compound  space group  system  method  remark  result
Ni3In2Bi2  C2/m  (001) facet, 10.2 Å thin film  DFT (r2SCAN)  -  average nearest-neighbour interatomic distance 2.575 Å; slab thickness d between the centres of the outermost atoms 8.838 Å; minimum atomic pair distance r_min 2.467 Å
SrGeTeS6  P312  (11-20) surface, 9.5 Å film  DFT (PBE)  doubtful: the cells may differ in a second way, such as a distortion that only some of them made, so their differences needn't come from the stated change  average nearest-neighbour interatomic distance 2.336 Å; slab thickness d between the centres of the outermost atoms 9.362 Å; minimum atomic pair distance r_min 2.009 Å
YMn2GeC  Cmcm  (100) facet, 3.7 Å thin film  DFT (PBEsol)  -  average nearest-neighbour interatomic distance 2.031 Å; slab thickness d between the centres of the outermost atoms 2.328 Å; minimum atomic pair distance r_min 1.787 Å
MoPt  Pmma  (100) surface, 11.3 Å film  DFT (PBE)  -  average nearest-neighbour interatomic distance 2.700 Å; slab thickness d between the centres of the outermost atoms 8.953 Å; minimum atomic pair distance r_min 2.657 Å
Al2CS  R3m  (11-20) facet, 8.7 Å thin film  DFT (PBE)  -  average nearest-neighbour interatomic distance 2.014 Å; slab thickness d between the centres of the outermost atoms 7.383 Å; minimum atomic pair distance r_min 1.844 Å
silver chromium diselenide  R3m  (11-20) facet, 7.5 Å thin film  DFT (PBE)  -  average nearest-neighbour interatomic distance 2.479 Å; slab thickness d between the centres of the outermost atoms 5.998 Å; minimum atomic pair distance r_min 2.413 Å
IrAuIn4  R-3m  (11-20) facet, 9.2 Å thin film  DFT (PBE)  -  average nearest-neighbour interatomic distance 2.741 Å; slab thickness d between the centres of the outermost atoms 7.238 Å; minimum atomic pair distance r_min 2.700 Å
orthorhombic perovskite lanthanum gallate  -  (001) facet, 5.5 Å thin film  DFT (PBEsol)  -  average nearest-neighbour interatomic distance 2.015 Å; slab thickness d between the centres of the outermost atoms 4.594 Å; minimum atomic pair distance r_min 1.891 Å
PtAu  R-3m  (11-20) facet, 7.0 Å thin film  DFT (PBEsol)  -  average nearest-neighbour interatomic distance 2.692 Å; slab thickness d between the centres of the outermost atoms 5.620 Å; minimum atomic pair distance r_min 2.599 Å
TiRuTe  F-43m  (110) surface, 4.3 Å film  DFT (r2SCAN)  -  average nearest-neighbour interatomic distance 2.381 Å; slab thickness d between the centres of the outermost atoms 2.883 Å; minimum atomic pair distance r_min 2.244 Å
WMoS2Se2  Cm  two-dimensional structure, 2L  PBE+D3(BJ)  -  average nearest-neighbour interatomic distance 2.444 Å; vertical height h between the lowest and highest atoms 9.660 Å; average layer spacing d_avg 6.266 Å
TaMoCN  P3m1  (11-20) facet, 4.4 Å thin film  DFT (PBE)  -  average nearest-neighbour interatomic distance 2.101 Å; slab thickness d between the centres of the outermost atoms 2.832 Å; minimum atomic pair distance r_min 2.075 Å
YCuAs2  P4/nmm  (100) facet, 3.9 Å thin film  DFT (r2SCAN)  -  average nearest-neighbour interatomic distance 2.559 Å; slab thickness d between the centres of the outermost atoms 3.334 Å; minimum atomic pair distance r_min 2.430 Å
Fe2CoNi  P4/mmm  (110) facet, 6.0 Å thin film  DFT-LDA  -  average nearest-neighbour interatomic distance 2.354 Å; slab thickness d between the centres of the outermost atoms 4.082 Å; minimum atomic pair distance r_min 2.305 Å
Ge4Si3C  P3m1  (11-20) facet, 7.5 Å thin film  DFT (r2SCAN)  -  average nearest-neighbour interatomic distance 2.197 Å; slab thickness d between the centres of the outermost atoms 6.757 Å; minimum atomic pair distance r_min 1.843 Å
copper diphosphide  P2_1/c  (001) facet, 3.4 Å thin film  DFT (PBEsol)  -  average nearest-neighbour interatomic distance 2.168 Å; slab thickness d between the centres of the outermost atoms 2.371 Å; minimum atomic pair distance r_min 2.117 Å
GaS  P63mc  sheet, 3 layers  PBE+D3(BJ)  -  average nearest-neighbour interatomic distance 2.342 Å; average layer spacing d_avg 7.692 Å
CuZnS2  Pmc2_1  (010) facet, 19.5 Å thin film  DFT (PBE)  -  average nearest-neighbour interatomic distance 2.279 Å; slab thickness d between the centres of the outermost atoms 17.53 Å; minimum atomic pair distance r_min 2.227 Å
LuNiZnIn  F-43m  (110) surface, 6.9 Å film  DFT (PBEsol)  -  average nearest-neighbour interatomic distance 2.664 Å; slab thickness d between the centres of the outermost atoms 5.474 Å; minimum atomic pair distance r_min 2.595 Å
LaPd2Zn  P6_3/mmc  (10-10) facet, 7.6 Å thin film  DFT (PBEsol)  -  average nearest-neighbour interatomic distance 2.658 Å; slab thickness d between the centres of the outermost atoms 6.158 Å; minimum atomic pair distance r_min 2.560 Å
TiMoTe4  C2/m  two-dimensional structure, 1 monolayer  rev-vdW-DF2  -  average nearest-neighbour interatomic distance 2.752 Å; vertical height h between the lowest and highest atoms 3.627 Å; lattice parameter a 3.594 Å; cell parameter along the b axis 6.298 Å
C40 vanadium disilicide  P6_422  (0001) facet, 8.5 Å thin film  DFT (PBE)  -  average nearest-neighbour interatomic distance 2.493 Å; slab thickness d between the centres of the outermost atoms 6.491 Å; minimum atomic pair distance r_min 2.452 Å
Au4N3F3  C2  (100) surface, 13.4 Å film  DFT (PBE)  -  average nearest-neighbour interatomic distance 2.004 Å; slab thickness d between the centres of the outermost atoms 13.37 Å; minimum atomic pair distance r_min 1.856 Å
aluminum monoxycarbide  R3m  (11-20) facet, 8.1 Å thin film  DFT (PBEsol)  -  average nearest-neighbour interatomic distance 1.873 Å; slab thickness d between the centres of the outermost atoms 6.833 Å; minimum atomic pair distance r_min 1.804 Å